Calculated properties

Compound	Symmetry	System	Functional	Remark	Result
α-quartz SiO2	P3_221, no. 154	(Hf_Si–F_O) defect complex, charge 0, spin 1/2, about C1 symmetry, nucleus: O with 2 Si at 1.62 Å, 1.62 Å from the atom with the most spin, the lower in isotropic coupling's size of 2 such	PBEsol on HSE06 geometries	this charge is never the stable one	isotropic hyperfine interaction with the oxygen-17 nucleus -45.7 MHz; ¹⁷O dipolar hyperfine coupling T (A∥ = a_iso + 2T) -4.05 MHz; electric quadrupole interaction constant eQV_zz/h of O-17 -5.26 MHz; N↑ − N↓ in the atom's Voronoi cell 0.030 electrons
the gas-phase protolysis MoH2(EtCp)2 + HCl → MoH(EtCp)2Cl + H2	-	-	r²SCAN-D4//ωB97X-D3(BJ)	the same calculation in ωB97M-V missed its lab check on transition metals' reaction enthalpies	ΔH_rxn at 298 K -59.5 kJ mol⁻¹
adsorbate-free RuAl(110)	-	ordered monolayer of the phosphonic acid C12H24F3O3P (R-PO(OH)2 → RPO3H* + ½ H2, R = 12,12,12-trifluorododecyl), 2-molecule cell, 3.19 molecules/nm²	BEEF-vdW on rev-vdW-DF2 geometries	this kind of calculation missed its lab check; r2SCAN+rVV10's magnetism here may be an artefact; such changes were mostly too negative	ΔWF upon coating -0.66 eV
ZnGaInO4	P2/m, no. 10	(v_Ga–Al_Zn) defect complex, ordered-cation model, N↑ − N↓ equivalent to 1 μB at q = -1 and 0 μB at q = -2	DD-r²SCAN	one charge is never the lowest (negative U); the same atoms are lower as another defect; such values missed their lab check	vertical emission energy for radiative capture of an electron by the defect in charge state -1 0.61 eV; optical ionization energy (vertical) for electron detrapping from charge -2 3.16 eV; vertical emission energy for radiative capture of a hole by the defect in charge state -2 0.92 eV; E_abs for hole photoemission to the valence band from q = -1 (vertical) 3.47 eV
HfO2(001) (monoclinic, clean surface)	-	F atom (bonded to 2 Hf of the surface; F-surface Hf 2.05 to 2.19 Å) of reacted ClF3 (split into ClF (on O) and 2 × F (on Hf)), at a coverage of 0.95/nm²	r²SCAN ΔSCF on r²SCAN+rVV10 geometries	not checked against measurements; the surface is metastable, as it has a lower form; other products may be lower	F 1s core-level shift vs. the mean of the 3 F atoms bonded to Cl in gas-phase ClF3 -1.96 eV; initial-state F 1s core-level shift vs. F bonded to Cl in gas-phase ClF3, averaged over 3 such atoms -0.83 eV; final-state (screening) contribution to the F 1s binding-energy shift relative to F bonded to Cl in gaseous ClF3, averaged over 3 such atoms -1.13 eV
V	Im-3m, no. 229	chlorine diffusing interstitially, p(HCl) = p(H2) = 1 bar, assuming a dilute solution and no compound formation	r²SCAN+rVV10 + harmonic transition-state theory on rescaled r²SCAN geometries and vibrations	not checked against measurements; run without spin, though r2SCAN would give the crystal moments	log₁₀ of the permeability Φ (atoms m⁻¹ s⁻¹) at 100 °C -13.6; log₁₀ of the permeability Φ (atoms m⁻¹ s⁻¹) at 400 °C 0.0; log₁₀ of the permeability Φ (atoms m⁻¹ s⁻¹) at 800 °C 6.5
amorphous In-Ga-Zn-O (In:Ga:Zn = 5:1:6)	-	O atom (of a hydroxyl; neighbours Zn at 2.04 Å (which has 4 O), Zn at 2.22 Å (5 O), In at 2.52 Å (6 O); H at 0.970 Å; 0.97 Å from the defect) at interstitial H (charge +1; as a hydroxyl; nearest metals Zn at 2.4 Å, Ga at 2.6 Å, Zn at 2.6 Å, Zn at 2.7 Å and In at 2.8 Å), 1 eV broadening, energies calibrated against the measured ZnO peak	LAK with a full core hole on r²SCAN geometries	such values missed their lab check; a learned potential made the glass	leading-edge position of the O K-edge XAS at σ_abs = 0.25 Mb 533.19 eV; center of mass of the O K-edge XAS spectrum between 528 and 548 eV 538.59 eV; E_peak (O K-edge XAS, peak 1 of 2) 535.6 eV; energy position of oxygen K-edge XANES peak 2 of 2 541.3 eV
GaN in the NaCl (B1) structure containing 4.17% strontium and 4.17% titanium on the metal sites	-	fully relaxed Ga44Sr2Ti2N48 supercell, one special quasi-random structure	r²SCAN+rVV10	-	ECN(Ga) 5.8; average first-shell bond length of Ga 2.110 Å; ECN(Ti) 5.8; average first-shell bond length of Ti 2.094 Å; ECN(Sr) 6.0; average first-shell bond length of Sr 2.376 Å